First-principles data

Sc3WO (space group Pm-3m, cubic), at the lattice parameters of Sc3NbO
functional: r2SCAN+D3(BJ)
density of states within about 0.2 eV of the Fermi level: 0.611 states/eV per atom

CuAgB2S4 (space group I-4, tetragonal)
functional: HSE06
theoretical band gap: 3.01 eV

AgAuSn8 (space group C222, orthorhombic), under biaxial strain of -2% in the (100) plane
functional: PBEsol
lowest optical phonon at the zone centre (negative if imaginary): 23.40 cm⁻¹

La2RhAu (space group R3m, rhombohedral)
functional: PBEsol
formation energy: -0.66 eV/atom

indium vanadate-V
functional: PBEsol
formation energy: -2.08 eV/atom

Ag6Au2TeSe3 (space group R3, rhombohedral)
functional: PBEsol
formation energy: -0.01 eV/atom

VIr3 (space group Pm-3m), at 9 GPa
functional: rVV10
lowest optical phonon at the zone centre (negative if imaginary): 125.4 cm⁻¹

HgSnZn2Te4 (space group I-4, tetragonal)
functional: r2SCAN
remark: without LO-TO splitting
highest zone-center phonon frequency: 170 cm-1